* trigonal CsLa2PaO6 in P-3m1: HSE06 V/N 17 Å³/atom
* BeAl2O4 in Fd-3m: r²SCAN E_f -3.2 eV per atom [expt.: BeAl2O4 (Pnma): formation enthalpy -2291.2 kJ/mol (298 K)]
* Cs4Rb2MgV2PoO8 in P-3m1: an optimally tuned hybrid (PBE-based, with a spin-orbit correction) computed energy difference ΔE_g between the smallest direct and fundamental band gaps using the optimally tuned (OT) hybrid 0.10 eV
* Bi4Nb10TcTeO36 in P-1: r²SCAN theoretical density 6.41 g cm⁻³, energy above the convex hull of competing phases 22 meV per atom, cohesive energy (E_coh) 5.93 eV per atom
* orthorhombic PbZrO3 in Amm2: HSE06 computed VBM–CBM gap 3.7 eV
* tetragonal V2WO6 in P42/mnm, (110) facet, on: anion: r2SCAN+U adsorption energy of atomic hydrogen on a surface anion -0.85 eV
* CsAuTeSe2 in C2/m: r2SCAN+rVV10 modulus of rigidity (G) 7 GPa, Young's modulus E 18 GPa
* Ti4GaN2 in Cmcm, (130) surface: r²SCAN WF 3.8 eV